{"compound": "an isolated pair of neutral Cr and Mn atoms", "system": "lowest electronic state found, classical scattering by the repulsive part of the potential, Cr striking Mn at rest, by laboratory energy", "method": "scalar-relativistic r2SCAN", "remark": "not checked against measurements", "nuclear stopping power per unit atomic number density at 195 eV [eV Å²]": 269, "nuclear stopping power per unit atomic number density at 584 eV [eV Å²]": 513, "nuclear stopping power per unit atomic number density at 1946 eV [eV Å²]": 961, "nuclear stopping power per unit atomic number density at 5839 eV [eV Å²]": 1490}
{"compound": "an isolated pair of neutral N and Rb atoms", "system": "lowest electronic state found, classical scattering by the repulsive part of the potential, N striking Rb at rest, by laboratory energy", "method": "scalar-relativistic r2SCAN", "remark": "not checked against measurements", "nuclear stopping power per unit atomic number density at 116 eV [eV Å²]": 72.5, "nuclear stopping power per unit atomic number density at 349 eV [eV Å²]": 129, "nuclear stopping power per unit atomic number density at 1164 eV [eV Å²]": 198, "nuclear stopping power per unit atomic number density at 3492 eV [eV Å²]": 259}
{"compound": "free pair of neutral germanium and iodine atoms", "system": "lab energies for I on stationary Ge, classical scattering off the repulsive wall of the lowest electronic state found", "method": "scalar-relativistic r2SCAN", "remark": "not checked against measurements", "nuclear stopping power per unit atomic number density at 275 eV [eV Å²]": 618, "nuclear stopping power per unit atomic number density at 824 eV [eV Å²]": 1160, "nuclear stopping power per unit atomic number density at 2747 eV [eV Å²]": 2150, "nuclear stopping power per unit atomic number density at 8242 eV [eV Å²]": 3370}
{"compound": "an isolated pair of neutral F and Rh atoms", "system": "lowest electronic state found, classical scattering by the repulsive part of the potential, F striking Rh at rest, by laboratory energy", "method": "scalar-relativistic r2SCAN", "remark": "not checked against measurements", "nuclear stopping power per unit atomic number density at 118 eV [eV Å²]": 86.4, "nuclear stopping power per unit atomic number density at 355 eV [eV Å²]": 156, "nuclear stopping power per unit atomic number density at 1185 eV [eV Å²]": 271, "nuclear stopping power per unit atomic number density at 3554 eV [eV Å²]": 378}
{"compound": "free pair of neutral ruthenium and bismuth atoms", "system": "lab energies for Ru on stationary Bi, classical scattering off the repulsive wall of the lowest electronic state found", "method": "scalar-relativistic r2SCAN", "remark": "not checked against measurements", "nuclear stopping power per unit atomic number density at 148 eV [eV Å²]": 377, "nuclear stopping power per unit atomic number density at 445 eV [eV Å²]": 737, "nuclear stopping power per unit atomic number density at 1484 eV [eV Å²]": 1400, "nuclear stopping power per unit atomic number density at 4451 eV [eV Å²]": 2360}
{"compound": "an isolated pair of neutral Sb and Hg atoms", "system": "lowest electronic state found, classical scattering by the repulsive part of the potential, Sb striking Hg at rest, by laboratory energy", "method": "scalar-relativistic r2SCAN", "remark": "not checked against measurements", "nuclear stopping power per unit atomic number density at 161 eV [eV Å²]": 443, "nuclear stopping power per unit atomic number density at 482 eV [eV Å²]": 883, "nuclear stopping power per unit atomic number density at 1607 eV [eV Å²]": 1710, "nuclear stopping power per unit atomic number density at 4821 eV [eV Å²]": 2870}
{"compound": "neutral Nb atom interacting with a second neutral Nb atom in vacuum", "system": "lowest electronic state found, classical scattering by the repulsive part of the potential, Nb striking Nb at rest, by laboratory energy", "method": "scalar-relativistic r2SCAN", "remark": "not checked against measurements", "nuclear stopping power per unit atomic number density at 200 eV [eV Å²]": 443, "nuclear stopping power per unit atomic number density at 600 eV [eV Å²]": 896, "nuclear stopping power per unit atomic number density at 2000 eV [eV Å²]": 1710, "nuclear stopping power per unit atomic number density at 6000 eV [eV Å²]": 2670}
{"compound": "an isolated pair of neutral Xe atoms", "system": "lowest electronic state found, classical scattering by the repulsive part of the potential, Xe striking Xe at rest, by laboratory energy", "method": "scalar-relativistic r2SCAN", "remark": "this method missed its lab check on noble gases' repulsion below 80 eV", "nuclear stopping power per unit atomic number density at 200 eV [eV Å²]": 706, "nuclear stopping power per unit atomic number density at 600 eV [eV Å²]": 1250, "nuclear stopping power per unit atomic number density at 2000 eV [eV Å²]": 2220, "nuclear stopping power per unit atomic number density at 6000 eV [eV Å²]": 3470}
{"compound": "free pair of neutral hydrogen and gold atoms", "system": "lab energies for H on stationary Au, classical scattering off the repulsive wall of the lowest electronic state found", "method": "scalar-relativistic r2SCAN", "remark": "not checked against measurements", "nuclear stopping power per unit atomic number density at 101 eV [eV Å²]": 1.19, "nuclear stopping power per unit atomic number density at 302 eV [eV Å²]": 1.82, "nuclear stopping power per unit atomic number density at 1005 eV [eV Å²]": 2.39, "nuclear stopping power per unit atomic number density at 3015 eV [eV Å²]": 2.65}
{"compound": "free pair of neutral fluorine and titanium atoms", "system": "lab energies for Ti on stationary F, classical scattering off the repulsive wall of the lowest electronic state found", "method": "scalar-relativistic r2SCAN", "remark": "not checked against measurements", "nuclear stopping power per unit atomic number density at 352 eV [eV Å²]": 309, "nuclear stopping power per unit atomic number density at 1056 eV [eV Å²]": 538, "nuclear stopping power per unit atomic number density at 3520 eV [eV Å²]": 880, "nuclear stopping power per unit atomic number density at 10559 eV [eV Å²]": 1090}
{"compound": "an isolated pair of neutral Sb and Re atoms", "system": "lowest electronic state found, classical scattering by the repulsive part of the potential, Re striking Sb at rest, by laboratory energy", "method": "scalar-relativistic r2SCAN", "remark": "not checked against measurements", "nuclear stopping power per unit atomic number density at 253 eV [eV Å²]": 687, "nuclear stopping power per unit atomic number density at 759 eV [eV Å²]": 1330, "nuclear stopping power per unit atomic number density at 2529 eV [eV Å²]": 2550, "nuclear stopping power per unit atomic number density at 7588 eV [eV Å²]": 4320}
{"compound": "free pair of neutral nickel and tungsten atoms", "system": "lab energies for W on stationary Ni, classical scattering off the repulsive wall of the lowest electronic state found", "method": "scalar-relativistic r2SCAN", "remark": "not checked against measurements", "nuclear stopping power per unit atomic number density at 413 eV [eV Å²]": 604, "nuclear stopping power per unit atomic number density at 1240 eV [eV Å²]": 1200, "nuclear stopping power per unit atomic number density at 4132 eV [eV Å²]": 2360, "nuclear stopping power per unit atomic number density at 12397 eV [eV Å²]": 4000}
{"compound": "free pair of neutral arsenic and barium atoms", "system": "lab energies for As on stationary Ba, classical scattering off the repulsive wall of the lowest electronic state found", "method": "scalar-relativistic r2SCAN", "remark": "not checked against measurements", "nuclear stopping power per unit atomic number density at 155 eV [eV Å²]": 373, "nuclear stopping power per unit atomic number density at 464 eV [eV Å²]": 685, "nuclear stopping power per unit atomic number density at 1546 eV [eV Å²]": 1240, "nuclear stopping power per unit atomic number density at 4637 eV [eV Å²]": 1950}
{"compound": "free pair of neutral chromium and niobium atoms", "system": "lab energies for Cr on stationary Nb, classical scattering off the repulsive wall of the lowest electronic state found", "method": "scalar-relativistic r2SCAN", "remark": "not checked against measurements", "nuclear stopping power per unit atomic number density at 156 eV [eV Å²]": 253, "nuclear stopping power per unit atomic number density at 468 eV [eV Å²]": 501, "nuclear stopping power per unit atomic number density at 1560 eV [eV Å²]": 958, "nuclear stopping power per unit atomic number density at 4679 eV [eV Å²]": 1470}
{"compound": "free pair of neutral sulfur and osmium atoms", "system": "lab energies for S on stationary Os, classical scattering off the repulsive wall of the lowest electronic state found", "method": "scalar-relativistic r2SCAN", "remark": "not checked against measurements", "nuclear stopping power per unit atomic number density at 117 eV [eV Å²]": 114, "nuclear stopping power per unit atomic number density at 351 eV [eV Å²]": 218, "nuclear stopping power per unit atomic number density at 1169 eV [eV Å²]": 392, "nuclear stopping power per unit atomic number density at 3506 eV [eV Å²]": 603}
{"compound": "free pair of neutral chromium and zirconium atoms", "system": "lab energies for Zr on stationary Cr, classical scattering off the repulsive wall of the lowest electronic state found", "method": "scalar-relativistic r2SCAN", "remark": "not checked against measurements", "nuclear stopping power per unit atomic number density at 275 eV [eV Å²]": 459, "nuclear stopping power per unit atomic number density at 826 eV [eV Å²]": 898, "nuclear stopping power per unit atomic number density at 2754 eV [eV Å²]": 1690, "nuclear stopping power per unit atomic number density at 8263 eV [eV Å²]": 2570}